Relaxed structures from a DFT study of an ordered monolayer of the sulfonic acid C10H5F17O3S (R-SO3H → RSO3* + ½ H2, R = 1H,1H,2H,2H-perfluorodecyl) on bare Cu(100)

They can include metastable forms, forms that only their symmetry keeps from distorting, and reference structures, such as a clean host or a free molecule. Many lattices were held, and may come from another functional. Learned potentials proposed many of the starting structures, and made any amorphous part.

A slab (10 C, 20 Cu, 17 F, 4 H, 3 O and 1 S atoms), relaxed in rev-vdW-DF2 with the first 10 atoms held:
55
Lattice="-5.035 2.5175 0 -2.5175 -5.035 0 0 0 42" pbc="T T F"
Cu -3.776 -3.776 1
Cu -6.294 -1.259 1
Cu -3.776 -1.259 1
Cu -1.259 -1.259 1
Cu -3.776 1.259 1
Cu -5.035 -2.518 2.78
Cu -2.518 -2.518 2.78
Cu -5.035 0 2.78
Cu -2.518 0 2.78
Cu 0 0 2.78
Cu -3.778 -3.761 4.605
Cu -6.283 -1.259 4.633
Cu -3.801 -1.272 4.633
Cu -1.25 -1.274 4.62
Cu -3.788 1.275 4.622
Cu -2.518 -0.019 6.336
Cu -2.522 -2.481 6.411
Cu -0.046 0.009 6.399
Cu -5.04 -2.572 6.46
Cu -4.985 0.035 6.459
O -2.387 -3.689 8.219
O -5.269 -0.025 8.616
O -5.39 -2.497 8.658
S -6.086 -1.222 8.91
H -3.387 -4.574 10.287
C -6.49 -1.115 10.646
H -1.763 -2.584 10.781
C -2.583 -4.592 11.04
H -4.726 1.929 11.137
H -5.56 -1.296 11.205
F -2.782 -0.051 12.041
F -3.718 -2.867 12.217
C -3.157 -4.129 12.366
C -1.746 -0.028 12.948
F -1.215 -1.287 13.029
F -2.152 -4.018 13.301
F -4.461 -0.609 14.099
F -5.374 -3.407 14.237
C -2.309 0.382 14.356
C -3.399 -0.576 14.957
F -2.863 -1.825 15.058
F -1.264 0.428 15.231
F -6.078 -1.126 16.164
F -4.459 1.107 16.281
C -3.917 -0.143 16.382
C -5.002 -1.094 17.001
F -4.475 -2.35 17.103
F -2.854 -0.104 17.234
F -2.649 -4.201 18.257
F -1.016 -1.938 18.35
C -5.505 -0.669 18.423
C -6.593 -1.605 19.047
F -6.101 -2.846 19.252
F -4.452 -0.652 19.29
F -1.928 -3.603 20.24

A slab (10 C, 20 Cu, 17 F, 4 H, 3 O and 1 S atoms), relaxed in rev-vdW-DF2 with the first 10 atoms held:
55
Lattice="-5.035 2.5175 0 -2.5175 -5.035 0 0 0 42" pbc="T T F"
Cu -3.776 -3.776 1
Cu -6.294 -1.259 1
Cu -3.776 -1.259 1
Cu -1.259 -1.259 1
Cu -3.776 1.259 1
Cu -5.035 -2.518 2.78
Cu -2.518 -2.518 2.78
Cu -5.035 0 2.78
Cu -2.518 0 2.78
Cu 0 0 2.78
Cu -3.749 -3.777 4.616
Cu -3.771 -1.259 4.605
Cu -1.252 -1.275 4.637
Cu -6.31 -1.242 4.646
Cu -3.808 1.262 4.615
Cu -5.048 -2.549 6.341
Cu -2.513 0.036 6.341
Cu -4.994 -0.075 6.443
Cu -7.54 -2.497 6.465
Cu -2.562 -2.471 6.483
O -0.538 -0.159 8.474
O -2.365 -1.829 8.581
O -5.044 -0.051 8.552
S -0.969 -1.506 8.943
H -3.877 1.855 10.434
C -0.883 -1.389 10.723
H -1.467 -0.493 10.982
H -1.377 -2.278 11.141
H -3.992 0.249 11.203
C -4.451 1.247 11.153
F -4.603 -2.515 12.219
F -2.21 -4.299 12.395
C -4.355 1.921 12.507
C -5.433 -3.158 13.108
F -2.548 0.558 13.169
F -5.22 1.333 13.399
F -2.937 -2.017 14.268
F -5.577 -1.195 14.431
C -5.252 -2.518 14.528
C -3.804 -2.629 15.127
F -3.484 -3.952 15.223
F -6.116 -3.134 15.384
F -1.321 -1.475 16.322
F -3.951 -0.652 16.458
C -3.641 -1.979 16.552
F -1.872 -3.422 17.248
C -2.198 -2.099 17.161
F -4.514 -2.586 17.405
F -4.723 1.551 18.418
F -2.339 -0.143 18.535
C -2.036 -1.472 18.589
C -5.633 0.93 19.197
F -5.278 -0.365 19.352
F -2.886 -2.094 19.455
F -0.603 -0.994 20.412

A slab (10 C, 20 Cu, 17 F, 4 H, 3 O and 1 S atoms), relaxed in rev-vdW-DF2 with the first 10 atoms held:
55
Lattice="-5.035 2.5175 0 -2.5175 -5.035 0 0 0 42" pbc="T T F"
Cu -3.776 -3.776 1
Cu -6.294 -1.259 1
Cu -3.776 -1.259 1
Cu -1.259 -1.259 1
Cu -3.776 1.259 1
Cu -5.035 -2.518 2.78
Cu -2.518 -2.518 2.78
Cu -5.035 0 2.78
Cu -2.518 0 2.78
Cu 0 0 2.78
Cu -3.765 -3.763 4.622
Cu -3.796 -1.27 4.627
Cu -1.251 -1.28 4.631
Cu -6.295 -1.248 4.634
Cu -3.788 1.261 4.604
Cu -2.499 0.004 6.34
Cu -5.06 -2.553 6.42
Cu -0.033 -0.009 6.407
Cu -2.558 -2.475 6.451
Cu -4.981 0.005 6.453
O -6.261 -2.373 8.319
O -2.511 -2.797 8.542
O -5.076 -0.226 8.641
S -6.302 -0.999 8.911
H -3.393 -4.494 10.31
C -6.401 -1.222 10.676
H -5.453 -1.673 11
C -2.587 -4.593 11.055
H -1.433 -2.72 11.082
H -4.823 1.898 11.118
F -2.764 -0.017 12.072
F -3.658 -2.846 12.255
C -3.129 -4.123 12.391
C -1.729 -0.003 12.978
F -1.208 -1.268 13.063
F -2.11 -4.04 13.313
F -4.434 -0.591 14.12
F -5.35 -3.38 14.27
C -2.286 0.408 14.387
C -3.377 -0.554 14.983
F -2.835 -1.801 15.085
F -1.241 0.453 15.26
F -6.061 -1.116 16.174
F -4.45 1.121 16.302
C -3.903 -0.126 16.404
C -4.988 -1.085 17.015
F -4.457 -2.339 17.112
F -2.845 -0.085 17.262
F -2.644 -4.191 18.269
F -1.008 -1.937 18.37
C -5.497 -0.668 18.437
C -6.585 -1.607 19.056
F -6.096 -2.852 19.244
F -4.445 -0.655 19.306
F -1.913 -3.617 20.255

A slab (10 C, 24 Cu, 17 F, 4 H, 3 O and 1 S atoms), relaxed in rev-vdW-DF2 with the first 12 atoms held:
59
Lattice="5.035 0 0 0 7.5525 0 0 0 42" pbc="T T F"
Cu 1.259 1.259 1
Cu 3.776 1.259 1
Cu 1.259 3.776 1
Cu 3.776 3.776 1
Cu 1.259 6.294 1
Cu 3.776 6.294 1
Cu 0 0 2.78
Cu 2.518 0 2.78
Cu 0 2.518 2.78
Cu 2.518 2.518 2.78
Cu 0 5.035 2.78
Cu 2.518 5.035 2.78
Cu 1.257 1.246 4.624
Cu 3.776 1.242 4.626
Cu 1.261 3.791 4.627
Cu 3.776 3.794 4.629
Cu 1.246 6.293 4.647
Cu 3.787 6.293 4.653
Cu 2.519 0.053 6.426
Cu 0.002 2.514 6.395
Cu 2.523 2.527 6.396
Cu 2.525 5.001 6.443
Cu 5.011 0.038 6.466
Cu 5.025 4.972 6.469
O 2.392 6.329 8.166
O 0.25 7.488 8.563
O 0.407 5.035 8.847
S 1.093 6.325 8.939
H 3.067 0.59 9.991
H 1.453 1.236 10.399
C 1.613 6.638 10.619
C 2.215 0.495 10.684
H 2.337 5.846 10.868
H 0.721 6.533 11.254
F 4.091 2.609 11.433
F 1.968 3.059 11.914
C 2.696 0.805 12.086
C 3.059 2.314 12.288
F 3.823 0.052 12.384
F 1.733 0.464 13.007
F 4.72 4.658 13.092
C 3.466 2.728 13.746
F 2.592 4.95 13.658
C 3.736 4.265 13.957
F 4.596 2.038 14.079
F 2.458 2.368 14.59
F 0.33 6.613 14.824
C 4.172 4.641 15.426
F 3.229 6.84 15.393
F 0.308 3.996 15.7
C 4.389 6.177 15.671
F 3.211 4.204 16.289
F 1.011 0.994 16.603
C 4.812 6.547 17.136
F 3.932 1.238 17.16
C 0.021 0.522 17.388
F 0.937 5.9 17.449
F 3.835 6.151 18.001
F 0.38 0.684 18.681

A slab (10 C, 24 Cu, 17 F, 4 H, 3 O and 1 S atoms), relaxed in rev-vdW-DF2 with the first 12 atoms held:
59
Lattice="2.5175 7.5525 0 -5.035 0 0 0 0 42" pbc="T T F"
Cu -3.776 1.259 1
Cu -1.259 1.259 1
Cu -1.259 3.776 1
Cu 1.259 3.776 1
Cu -1.259 6.294 1
Cu 1.259 6.294 1
Cu -2.518 0 2.78
Cu 0 0 2.78
Cu -2.518 2.518 2.78
Cu 0 2.518 2.78
Cu -2.517 5.035 2.78
Cu 0 5.035 2.78
Cu -3.775 3.757 4.63
Cu -1.259 3.76 4.623
Cu -1.254 6.311 4.631
Cu 1.259 6.31 4.623
Cu -3.762 1.257 4.657
Cu -1.275 1.257 4.653
Cu 0.005 2.536 6.428
Cu 0.006 5.001 6.388
Cu -2.513 5.067 6.39
Cu -2.511 7.532 6.428
Cu -2.538 2.587 6.469
Cu -0.018 7.474 6.481
O -0.143 1.283 8.258
O -2.223 0.011 8.641
O -2.266 2.485 8.587
S -1.497 1.265 8.907
H 0.005 3.126 10.219
C -1.15 1.3 10.657
H -0.546 0.399 10.841
C -0.41 2.581 11.082
F -2.36 3.984 11.118
H -2.115 1.169 11.166
F -0.104 5.489 11.438
H 0.436 2.318 11.734
C -1.315 3.503 11.878
C -0.563 4.73 12.483
F -2.314 6.328 12.678
F -1.882 2.784 12.919
F 0.513 4.256 13.185
C -1.394 5.656 13.44
F 0.287 7.356 13.367
F -4.459 1.067 14.045
C -0.542 6.706 14.24
F -2.047 4.891 14.357
C -3.913 0.242 14.991
F 0.208 6.03 15.155
F -2.019 1.64 15.363
F 0.635 3.102 15.686
F -2.399 7.174 15.674
C -3.097 1.114 16.014
C -3.903 2.29 16.663
F -2.662 0.305 17.024
F -2.079 3.831 16.988
F 0.097 1.761 17.38
C -3.088 3.209 17.636
F 1.104 4.15 18.121
F -2.583 2.503 18.668

A slab (10 C, 24 Cu, 17 F, 4 H, 3 O and 1 S atoms), relaxed in rev-vdW-DF2 with the first 12 atoms held:
59
Lattice="-5.035 5.035 0 -2.5175 -5.035 0 0 0 42" pbc="T T F"
Cu -3.776 -1.259 1
Cu -1.259 -1.259 1
Cu -6.294 1.259 1
Cu -3.776 1.259 1
Cu -1.259 1.259 1
Cu -3.776 3.776 1
Cu -2.518 -2.517 2.78
Cu -5.035 0 2.78
Cu -2.518 0 2.78
Cu 0 0 2.78
Cu -5.035 2.518 2.78
Cu -2.518 2.518 2.78
Cu -6.269 -1.26 4.614
Cu -1.287 -1.253 4.615
Cu -6.293 1.259 4.619
Cu -3.765 1.251 4.623
Cu -3.786 -3.761 4.653
Cu -3.775 -1.274 4.657
Cu -2.482 -0.023 6.439
Cu -5.076 0.065 6.434
Cu -5.042 2.556 6.355
Cu -5.035 5.008 6.377
Cu -2.459 -2.588 6.496
Cu -2.554 2.505 6.458
O -3.81 -0.123 8.224
O -5.003 -2.261 8.552
O -2.542 -2.167 8.77
S -3.817 -1.456 8.929
H -5.495 0.554 10.308
H -6.207 -1.072 10.488
C -4.043 -1.046 10.653
C -5.417 -0.4 10.856
H -3.21 -0.381 10.926
H -3.949 -1.993 11.205
F -0.442 -0.329 11.968
F -2.105 -3.328 12.198
C -5.648 -0.132 12.328
C -7.07 0.416 12.658
F -4.724 0.779 12.796
F -5.485 -1.295 13.059
F -2.086 1.104 13.638
C -2.413 -4.666 14.184
F -3.183 -2.439 14.485
F -5.262 4.116 14.491
C -3.613 -3.731 14.561
F -6.363 0.737 14.924
F -3.832 1.933 15.526
F -2.21 -0.208 16.035
C -1.683 1.049 15.998
F -4.845 -1.712 16.392
C -2.814 2.048 16.427
F -3.169 -3.904 16.889
F -5.575 2.736 17.439
F -3.926 0.543 17.924
C -3.397 1.798 17.86
C -4.527 2.794 18.29
F -4.067 4.062 18.336
F -2.393 1.905 18.779
F -4.953 2.443 19.524

A slab (10 C, 28 Cu, 17 F, 4 H, 3 O and 1 S atoms), relaxed in rev-vdW-DF2 with the first 14 atoms held:
63
Lattice="-7.5525 2.5175 0 -2.5175 -5.035 0 0 0 42" pbc="T T F"
Cu -3.776 -3.776 1
Cu -8.811 -1.259 1
Cu -6.294 -1.259 1
Cu -3.776 -1.259 1
Cu -1.259 -1.259 1
Cu -6.294 1.259 1
Cu -3.776 1.259 1
Cu -7.553 -2.517 2.78
Cu -5.035 -2.518 2.78
Cu -2.518 -2.518 2.78
Cu -7.553 0 2.78
Cu -5.035 0 2.78
Cu -2.518 0 2.78
Cu 0 0 2.78
Cu -3.768 -3.776 4.639
Cu -3.754 -1.263 4.636
Cu -6.308 -1.244 4.611
Cu -3.763 1.248 4.615
Cu -6.315 1.26 4.634
Cu -1.26 -1.273 4.671
Cu -8.82 -1.244 4.673
Cu -7.55 -2.567 6.405
Cu -10.039 -2.523 6.439
Cu -5.094 -2.473 6.392
Cu -4.998 -0.002 6.396
Cu -2.591 -2.521 6.483
Cu -7.483 -0.074 6.49
Cu -2.528 0.07 6.46
O -1.302 -0.137 8.334
O -2.488 -2.284 8.618
O -7.567 0.292 8.582
S -1.264 -1.511 8.923
F -3.432 0.883 10.274
C -1.188 -1.316 10.701
H -3.339 -1.595 10.91
H -0.434 -0.537 10.876
H -8.336 0.241 11.055
C -2.521 -1.035 11.392
C -2.93 0.428 11.465
F -4.367 -3.796 11.79
F -7.087 -2.179 11.814
F -5.148 -0.005 12.173
H -2.436 -1.404 12.424
C -4.009 0.647 12.574
C -6.914 -2.918 12.948
F -6.782 2.119 12.923
F -5.901 -2.369 13.682
F -3.549 0.061 13.73
C -8.242 -2.848 13.793
F -8.047 -0.467 13.896
F -3.01 -3.134 14.173
C -8.413 -1.548 14.65
F -5.776 1.125 14.645
C -2.351 -3.85 15.133
F -0.45 -0.025 15.265
F -7.59 -1.629 15.733
F -4.227 -1.518 16.013
C -2.483 -3.101 16.497
F -1.637 -2.029 16.503
F -4.843 -3.542 16.619
C -3.923 -2.567 16.804
F -2.132 -3.955 17.498
F -3.968 -2.162 18.092

A slab (10 C, 28 Cu, 17 F, 4 H, 3 O and 1 S atoms), relaxed in rev-vdW-DF2 with the first 14 atoms held:
63
Lattice="-7.5525 2.5175 0 -2.5175 -5.035 0 0 0 42" pbc="T T F"
Cu -3.776 -3.776 1
Cu -8.811 -1.259 1
Cu -6.294 -1.259 1
Cu -3.776 -1.259 1
Cu -1.259 -1.259 1
Cu -6.294 1.259 1
Cu -3.776 1.259 1
Cu -7.553 -2.517 2.78
Cu -5.035 -2.518 2.78
Cu -2.518 -2.518 2.78
Cu -7.553 0 2.78
Cu -5.035 0 2.78
Cu -2.518 0 2.78
Cu 0 0 2.78
Cu -3.771 -3.768 4.636
Cu -6.285 -1.251 4.622
Cu -1.279 -1.26 4.644
Cu -8.829 -1.244 4.63
Cu -6.28 1.24 4.629
Cu -3.765 -1.247 4.671
Cu -3.781 1.236 4.652
Cu -7.556 -2.492 6.408
Cu -5.081 -2.495 6.381
Cu -7.578 -0.011 6.405
Cu -7.495 2.468 6.397
Cu -2.533 -2.58 6.518
Cu -5.079 0.033 6.524
Cu -2.444 0.048 6.45
O -2.444 0.042 8.53
O -3.106 -2.337 8.586
O -4.835 -0.569 8.587
S -3.457 -0.951 8.973
F -7.46 -3.07 10.271
H -5.194 -3.9 10.816
C -3.372 -0.92 10.762
H -2.416 -1.412 10.996
H -4.198 -1.544 11.133
F -5.773 0.269 11.439
C -3.382 0.486 11.359
C -4.745 1.182 11.385
F -8.67 -1.065 11.858
H -3.023 0.4 12.397
F -7.257 2.159 12.517
C -7.387 -2.927 12.634
F -6.317 -2.072 12.616
C -8.695 -2.079 12.774
F -3.558 -3.368 13.604
F -2.035 -1.747 13.665
F -4.763 1.321 13.757
C -8.883 -1.453 14.207
C -2.468 -2.892 14.28
F -7.711 -0.872 14.595
F -4.743 -1.314 14.765
F -9.198 -2.453 15.084
F -3.083 -0.137 15.649
C -2.909 -2.513 15.739
C -3.846 -1.256 15.792
F -3.572 -3.568 16.291
F -1.794 -2.256 16.481
C -4.667 -1.108 17.114
F -5.241 0.115 17.13
F -5.641 -2.041 17.186
F -3.857 -1.227 18.19

A slab (10 C, 28 Cu, 17 F, 4 H, 3 O and 1 S atoms), relaxed in rev-vdW-DF2 with the first 14 atoms held:
63
Lattice="-7.5525 2.5175 0 -2.5175 -5.035 0 0 0 42" pbc="T T F"
Cu -3.776 -3.776 1
Cu -8.811 -1.259 1
Cu -6.294 -1.259 1
Cu -3.776 -1.259 1
Cu -1.259 -1.259 1
Cu -6.294 1.259 1
Cu -3.776 1.259 1
Cu -7.553 -2.517 2.78
Cu -5.035 -2.518 2.78
Cu -2.518 -2.518 2.78
Cu -7.553 0 2.78
Cu -5.035 0 2.78
Cu -2.518 0 2.78
Cu 0 0 2.78
Cu -3.768 -1.252 4.622
Cu -8.805 -1.25 4.634
Cu -6.311 -1.245 4.63
Cu -3.762 1.24 4.63
Cu -6.313 1.257 4.644
Cu -3.781 -3.797 4.651
Cu -1.248 -1.246 4.671
Cu -7.495 -2.567 6.4
Cu -9.994 -2.469 6.446
Cu -5.039 -2.49 6.412
Cu -2.562 -2.495 6.379
Cu -5.061 -0.011 6.408
Cu -7.569 -0.064 6.52
Cu -2.562 0.036 6.523
O -10.001 -2.477 8.522
O -2.325 -0.561 8.582
O -8.157 0.182 8.59
S -0.948 -0.945 8.969
F -4.908 -3.034 10.226
H -2.653 -3.889 10.787
C -0.862 -0.9 10.756
H -7.465 1.115 10.993
H -1.695 -1.509 11.134
C -3.369 -4.521 11.337
C -4.723 -3.808 11.349
F -3.247 0.33 11.414
F -6.078 -0.987 11.788
H -3.014 -4.6 12.376
F -7.224 -2.771 12.449
C -4.838 -2.867 12.587
F -3.752 -2.032 12.567
C -6.13 -1.994 12.708
F -8.537 -0.729 13.567
F -6.982 0.863 13.556
F -4.756 -3.643 13.717
C -6.312 -1.358 14.138
C -7.425 -0.257 14.207
F -5.129 -0.8 14.524
F -2.136 -1.181 14.73
F -6.652 -2.346 15.019
F -0.421 0.023 15.469
C -1.187 -1.08 15.706
C -7.821 0.169 15.666
F -8.48 -0.859 16.273
F -6.681 0.437 16.366
F -2.501 0.375 17.036
C -1.935 -0.852 17.059
F -2.908 -1.77 17.236
F -1.07 -0.915 18.096
